crystal	space group	case	theory	density of states within about 0.4 eV of the Fermi level [states/eV per atom]
trigonal Ta3NbC2N2	P3m1, no. 156	V(Nb)⁰ center, 32-atom host supercell	LDA	0.504
trigonal NbMoCoAl9	P312, no. 149	Ga(Al) center (site 3 of 4), sublattice concentration 1/27	HSE03	0.443
W3P	I-42m	Se substituting for P, 25% Se	TM	0.633
Pd20Te7	R-3	Cl substituting for Te (12-fold site), 1 in 14	HISS	0.312